DFT results

Hf₄N₄Ta (space group I4/m, no. 87), dilute Sc solute
functional: r2SCAN
heat of solution of Sc: -1.19 eV
heat of solution of Sc at saturation: 0.25 eV
change of volume by one atom of Sc: -0.7 Å³

B₃Co₁₀Fe (space group Fm-3m, no. 225), dilute Sc solute
functional: r2SCAN
heat of solution of Sc: -1.49 eV
heat of solution of Sc at saturation: 0.17 eV
change of volume by one atom of Sc: 5.4 Å³

C₃Hf₂Mo (space group P-3m1, no. 164), dilute Sc solute
functional: r2SCAN
heat of solution of Sc: -1.97 eV
heat of solution of Sc at saturation: -0.44 eV
change of volume by one atom of Sc: 3.7 Å³